DFT results

1T-TiTe$_{2}$ by r2SCAN+rVV10 => electronic DOS in a window of about ±0.2 eV centered on the Fermi energy 0.391 states/eV per atom, avg. Fermi velocity v$_{F}$ 4.035 10⁵ m/s
tetragonal Fe$_{3}$La$_{4}$Sb$_{8}$ [P$\bar{4}$m2] by DFT (PBE) => magnetic moment per atom 0.21 Bohr magnetons per atom